DFT-r2SCAN run on MoNi₃Ge₄ in Pm finished: net magnetization = 0.00 Bohr magnetons per atom
DFT-PBE run on niobium(IV) sulfide (NbS₂) in P6₃/mmc finished: net magnetization = 0.00 Bohr magnetons per atom